diamond cubic Si (Fd-3m), As on Si's site next to interstitial C, charge +1, C1 symmetry, local vibrational mode: the highest of 2
functional: DFT (r2SCAN)
harm. freq.: 976 cm-1
vibrational wavenumber in the harmonic approximation using a cell with 64 sites and a single k point: 992 cm-1
ω_harm (¹²C → ¹³C at the defect's C): 945 cm-1
ω_harm (²⁸Si → ³⁰Si at one Si 1.78 Å from defect C): 973 cm-1